First-principles data

crystal & space group & method & result \\
\hline
TaCuGaAl & Pmmm & r²SCAN & ⟨q_Bader⟩(Ta) 0.25 e; ⟨q_Bader⟩(Cu) -0.66 e; ⟨q_Bader⟩(Ga) -0.58 e; ⟨q_Bader⟩(Al) 0.99 e \\
Zr3RuRh2 & P4/mmm & r²SCAN & per-atom electron population of the occupied Zr(4d) states 2.9; centroid of the occupied Zr 4d PDOS (E_F = 0) -3.10 eV; per-atom electron population of the occupied Ru(4d) states 7.4; centroid of the occupied Ru 4d PDOS (E_F = 0) -2.95 eV; per-atom electron population of the occupied Rh(4d) states 8.3; centroid of the occupied Rh 4d PDOS (E_F = 0) -3.29 eV \\